Calculated properties

## anatase-type ZrO2 in I41/amd, -3% biaxial strain in the (110) plane
DFT (PBEsol) results
static dielectric constant: 15.7
measured: ZrO2 (phase not stated): static permittivity 25 (gate dielectric)

## alpha-Ge3N4
r2SCAN meta-GGA results
lattice constant a: 8.223 Å
lattice constant c: 5.946 Å
density: 5.225 g/cm³
mean distance to the nearest neighbour: 1.834 Å
shortest distance from Ge to another atom: 1.826 Å
measured: a = 8.202, c = 5.941 Å (α), density 5.25 g/cm³ (α)